DFT results

With r²SCAN molecular dynamics, we obtain for the recoil ejection of F from the surface of F-modified H-Si(111) (originally one H on each top Si, 7.8 F/nm² in place of H) (kick along the outward normal to the F atom, which has 1 F-Si bond to the surface and is outermost, 1.15 nm² cell at 0 K, one trajectory after a recoil of 6.778 eV) a magnetization integrated over the atomic spheres of the F at 6.83 fs of 0.00 μB, a magnetization integrated over the atomic spheres of the F at 15.28 fs of 0.00 μB, a magnetization integrated over the atomic spheres of the F at 24.37 fs of 0.37 μB, a magnetization integrated over the atomic spheres of the F at 38.71 fs of 0.55 μB and a magnetization integrated over the atomic spheres of the F at 57.13 fs of 0.59 μB.